First-principles data

Crystal	Space group	Case	experiment	Theory	Remark	Result
In2CuVS4	Amm2	-	-	DFT (PBEsol)	-	net magnetization 0.2 μB/atom
PtCu2Al4	C2/m	in the unit cell of CoCu2Al4	-	r2SCAN meta-GGA	-	density of electronic states g(E) within roughly 0.2 eV on either side of the Fermi level 0.357 states/eV per atom
MgCdSn4O6	Pm	-	-	DFT (PBEsol)	-	ΔE_f -1.4 eV atom⁻¹
Cu2ZnGeS4	P1	-	Cu2ZnGeS4 (orthorhombic, Pmn21): density 4.35 g/cm³	HSE06 hybrid DFT	-	calculated density 4.326 g cm⁻³; mean nearest-neighbour distance 2.261 Å; a 6.513 Å; lattice parameter b 6.519 Å; cell length c 7.538 Å
In2AsP	P4/mmm	+1.5% shear, axes [001] and [110]	-	r2SCAN meta-GGA	doubtful: the k-mesh, or the interpolation on it, may be too coarse	strain energy E_s 0.194 meV per atom; shearing stress 0.288 GPa
FeSCl	C2/m	-	-	rev-vdW-DF2+SOC	-	density of electronic states g(E) within roughly 0.2 eV on either side of the Fermi level 0.486 states/eV per atom; largest local spin magnetic moment μ_spin 1.041 Bohr magnetons; highest atom-resolved orbital moment m_L in absolute value 0.031 Bohr magnetons
NbVMo4	P21/m	+2.4% biaxial strain in the (001) plane	-	PET-OMAD-S (machine-learned potential)	-	strain energy E_s 16.27 meV per atom; average in-plane normal stress (+ tensile, − compressive) 7.170 GPa
TiMn4Mo	F-43m	-	-	DFT (PBEsol)	-	cell volume per atom 12 A^3/atom
Fe3N2	I4/mmm	opposite spins on successive (110) layers	-	DFT (PBEsol)	-	cell volume per atom 9 A^3/atom
SrCuO2	Cmcm	-	-	WC	-	density of electronic states g(E) within roughly 0.2 eV on either side of the Fermi level 0.170 states/eV per atom
MgAg2MnO4	P2/m	ε_biax = -2.25% in the (001) plane	-	HSE06 hybrid DFT	-	calculated VBM–CBM gap 1.5 eV
CoPtAgCu	Pmm2	in the unit cell of CoNiAgCu	-	DFT (PBEsol)	-	ν (Hill average) 0.377; polycrystalline longitudinal sound velocity 5.316 km/s; transverse acoustic velocity v_T in polycrystalline form 2.359 km/s; Debye temperature from elastic constants 343.4 K